DFT results

formula & case & method & remark & result \\
\hline
Si(100)-(2×1), with one OH and one H on each dimer, and every OH on the same side of the row & reaction O-H* + O-InMe2* → (O)2InMe* + CH4 (later ligand exchange; following O-H* + InMe3 → O-InMe2* + CH4; the grafted In is bonded to one O and one OH of the surface), 1.18 nm² cell & RPBE//r²SCAN+rVV10 & r2SCAN+rVV10 missed its lab check on barriers & barrier height ΔE‡ 1.14 eV; E(TS) − E(adsorbed products) 1.39 eV \\
bare β-Si3N4(0001) & reaction ZrCl4 → ZrCl3* + Cl* (dissociative adsorption), 1.50 nm² surface cell & HSE06-D3(BJ)//r²SCAN+rVV10 & r2SCAN+rVV10 missed its lab check on barriers; a higher saddle may lie on the way; other bonds change too & forward barrier from the adsorbed state 2.37 eV; ΔE_TS (vs. separated reactants) -4.12 eV; reverse activation barrier E_a,r 2.26 eV \\
a-SiO2 (4.1 OH/nm²) & reaction O-H* + O-SnMe3* → (O)2SnMe2* + CH4 (later ligand exchange; following O-H* + SnMe4 → O-SnMe3* + CH4; the grafted Sn is bonded to one O of the surface), 1.45 nm² surface cell & HSE06-D3(BJ)//r²SCAN+rVV10 with a ωB97M-V cluster correction & r2SCAN+rVV10 missed its lab check on barriers; may be largely strain; one patch of a glass that a learned potential made & barrier height ΔE‡ 1.58 eV; E(TS) − E(adsorbed products) 2.04 eV \\
clean Si(001)-2×1 with its outermost two layers replaced by Ge & reaction SiH4(g) → SiH3* + H* (dissociative adsorption) at the two atoms of one dimer (bare Ge and bare Ge), surface cell area 2.36 nm² & RPBE//r²SCAN+rVV10 & r2SCAN+rVV10 missed its lab check on barriers & E_a (relative to the adsorbed state) 0.69 eV \\
chlorine-covered germanium (001) 2×1 surface & reaction SiH2Cl2(g) + Cl* → H* + SiHCl3(g) (exchange with a surface group; the two bonds swap partners) at a surface Ge atom, surface cell area 2.56 nm² & ωB97M-V//r²SCAN+rVV10 & not checked against measurements & E_a (relative to the adsorbed state) 1.42 eV; energy of the transition state above the separated reactants 1.14 eV; reverse activation barrier measured from the adsorbed final state 1.75 eV; E_a,overall incl. desorption (largest energy increase from any state to a later one) 1.42 eV \\
hydroxylated α-Al2O3(0001), with 15.3 bridging OH per nm² & reaction O-H* + ZrBr4 → O-ZrBr3* + HBr (first ligand exchange), 1.37 nm² cell & RPBE//r²SCAN+rVV10 & r2SCAN+rVV10 missed its lab check on barriers; a higher saddle may lie on the way; no saddle was found & forward barrier from the adsorbed state 0.53 eV \\